Task: estimate the r2SCAN result for the complex formed by Ca at the Ga position and N at the O position (Ca_Ga–N_O) in beta-gallium(III) oxide (lowest-energy structure taken separately for each charge) (remark: the supercell may bias an open shell's anisotropy; not checked against measurements).
Answer: ∂E^f/∂ε_biax, (001) plane, tensile ε > 0, q = +3, E_F = VBM -222 meV/% and slope of defect formation energy vs. tensile strain, uniaxial stress along [100], charge +3, Fermi level at the valence band edge 4 meV/%

Q: What does r2SCAN+rVV10 on r2SCAN geometries give for one impact of a neutral 5 eV F atom on free monolayer of h-BN (incident along the normal, on a line that passes 0.71 Å from B at the top and 0.73 Å from N at the top, slab at 0 K) (remark: not checked against measurements; one trajectory, not a mean)?
A: The residual energy change of the relaxed slab with the F and everything it emitted, at rest, versus the pristine slab and the isolated projectile is -1.46 eV.